DFT results

[HLE16] cubic Li₉NS₃ in Pm3̄m, #221: onset energy of strong light absorption (abs. coeff. 10/μm) = 4.951 eV, reflectance R at λ = 589 nm = 10.98 %, refractive index at a wavelength of 589 nm = 1.991, extinction coefficient at 589 nm = 0.000, refractive index at a wavelength of 193 nm = 3.127, extinction coefficient at 193 nm = 0.902
[r2SCAN meta-GGA] PbZn4S5 in I-4m2: electron band mass = 0.97 m0
[PBEsol+D3] trigonal Al₂Ga₂SSe₅ in P3̄m1, #164: DOS near E_F (about ±0.2 eV) = 0.152 states/eV per atom
[AM05] cubic LaCu₇O₁₂ in Im3̄, #204: DOS near E_F (about ±0.4 eV) = 0.512 states/eV per atom
[HSE06 hybrid DFT] orthorhombic TiHfCr in Imma, #74: DOS near E_F (about ±0.2 eV) = 0.993 states/eV per atom
[PET-OMAD-S (machine-learned potential)] tetragonal RbMgP in P4/nmm, #129: B_0 = 27 GPa
[HSE06 hybrid DFT] MgCd6S7 in R3m: crystal density = 4.360 g/cm^3, average nearest-neighbour interatomic distance = 2.526 Å, a-axis length = 4.147 Å, unit-cell edge length c = 70.83 Å, mean distance d_avg of the 4 nearest atoms from the Cd site = 2.546 Å
[GAM] IrRu8 in I4/mmm, on the lattice of IrCu8: DOS near E_F (about ±0.2 eV) = 1.006 states/eV per atom
[HSE06 hybrid DFT] cubic NaCaP in F4̄3m, #216: calculated VBM–CBM gap = 2.60 eV
[optB86b-vdW+SOC] rhombohedral CoFe in R3̄m, #166 (remark: doubtful: it includes the strain energy of another functional's geometry): structural energy difference relative to the C2/m form = -15.80 meV per atom
[HSE06 hybrid DFT] rhombohedral Ag₈In₃Sb in R3m, #160: mean atomic volume = 20.5 Å^3/atom
[r2SCAN+D3(BJ)] fcc Ar in Fm-3m, at 8 GPa: electron band mass = 0.45 m0; vs measured: Ar (solid, Fm-3m) at ambient pressure: electron mass = 0.45 m_e (from Wannier series of CH3I impurity, impurity exciton spectra)
[r2SCAN meta-GGA] trigonal Cs₂FeF₆ in P3̄m1, #164, ferromagnetic configuration: net magnetic moment μ = 0.44 Bohr magnetons per atom
[DFT-LDA] SrBi2HfO6 in R3: calculated minimum direct band gap = 3.171 eV
[r2SCAN+rVV10] ZrMo2O8 in P-3m1, at 1.5 GPa: hole eff. mass (directional harmonic avg.) = 2.332 m0
[DFT (PBEsol)] trigonal Sb₂Ga₂P₃As in P3m1, #156: DOS near E_F (about ±0.2 eV) = 0.354 states/eV per atom